First-principles data

crystal & symmetry & system & method & remark & ΔE_f [eV] \\
\hline
Co4 Sc1 Zr1 & #216 & neutral vacancy on the cobalt sublattice (V_Co), 24-atom cell, μ_i = μ_i(pure element) & DFT-PBEsol & - & 2.39 \\
Hf3 N8 Nb4 Zr1 & #187 & neutral hafnium-on-niobium antisite defect (Hf_Nb) (site 2 of 2), 32-atom cell, μ_i = μ_i(pure element) & r²SCAN+SOC & doubtful: it includes the strain energy of another functional's geometry & -1.14 \\